DFT results

compound	symmetry	method	result
C49 HfGe₂	-	DFT (PBE)	density 9.87 g/cm³; energy above competing phases -46 meV/atom; cohesive energy 5.09 eV/atom; states at Fermi level 0.28 per eV per atom
KMnVO4	P321	DFT (PBEsol)	density 3.13 g/cm³
Gd2Ta9Os9	I4/m	r2SCAN meta-GGA	density 17.99 g/cm³; cohesive energy 7.91 eV/atom; states at Fermi level 0.62 per eV per atom
CsTaSe₃	P6₃/mmc	HSEsol	density 6.18 g/cm³; energy above competing phases 24 meV/atom
Cs₂VF₆	Cmcm	r²SCAN+U	density 4.35 g/cm³; energy above competing phases -38 meV/atom
half-Heusler MgCuBi	-	DFT (PBE)	density 7.39 g/cm³; energy above competing phases 8 meV/atom; cohesive energy 2.64 eV/atom; states at Fermi level 0.20 per eV per atom
CsLiWO₄	Cm	r2SCAN meta-GGA	density 4.47 g/cm³; energy above competing phases -25 meV/atom; cohesive energy 5.51 eV/atom
CuCoF₆	C2/m	r²SCAN+U	density 4.04 g/cm³; energy above competing phases 12 meV/atom
spinel Lu₂MgSe₄	-	r2SCAN meta-GGA	density 6.10 g/cm³; energy above competing phases -9 meV/atom; cohesive energy 4.85 eV/atom
ScFe₂Si₂	Pbcm	r2SCAN meta-GGA	density 5.37 g/cm³; energy above competing phases -45 meV/atom; cohesive energy 5.11 eV/atom
La₅Pt₂As	I4/mcm	DFT (PBE)	density 8.51 g/cm³; cohesive energy 5.34 eV/atom; states at Fermi level 0.86 per eV per atom
Ni₉H	P-3m1	r2SCAN meta-GGA	density 9.10 g/cm³; energy above competing phases 18 meV/atom; cohesive energy 4.41 eV/atom; states at Fermi level 1.22 per eV per atom
Li₅Mo₃O₈	R3m	r2SCAN meta-GGA	density 5.22 g/cm³; energy above competing phases -21 meV/atom; cohesive energy 5.18 eV/atom
TiMnCoSn	R-3m	DFT (PBEsol)	density 8.66 g/cm³; states at Fermi level 0.25 per eV per atom
LuCoSi	Pnma	r2SCAN meta-GGA	density 9.24 g/cm³; energy above competing phases -26 meV/atom; cohesive energy 5.29 eV/atom; states at Fermi level 0.58 per eV per atom
Ba₂MnRuO₆	R-3m	r2SCAN meta-GGA	density 6.40 g/cm³; energy above competing phases 9 meV/atom; cohesive energy 5.39 eV/atom
Mn₂HgSb₂	I4/mmm	r2SCAN meta-GGA	density 5.19 g/cm³; energy above competing phases 173 meV/atom; cohesive energy 2.42 eV/atom
La₂IrAu	P2₁/m	r2SCAN meta-GGA	density 10.69 g/cm³; cohesive energy 5.49 eV/atom; states at Fermi level 0.592 per eV per atom
Li3VO4	I-42m	DFT (PBEsol)	density 2.69 g/cm³
C₇H₅N₃S₂	P1	r2SCAN meta-GGA	density 1.25 g/cm³; energy above competing phases 340 meV/atom; cohesive energy 4.83 eV/atom
Mn₃IrC	Pm-3m	r2SCAN meta-GGA	density 10.22 g/cm³; cohesive energy 5.04 eV/atom; states at Fermi level 0.479 per eV per atom
LiCu₂RhCl₆	C2	r²SCAN+rVV10	density 3.89 g/cm³; energy above competing phases -10 meV/atom; cohesive energy 3.42 eV/atom
Li₂CrVO₄	Imma	r²SCAN+U	density 4.26 g/cm³; energy above competing phases 7 meV/atom
Rb₂CoCrO₄	I-4	r2SCAN meta-GGA	density 4.44 g/cm³; cohesive energy 4.43 eV/atom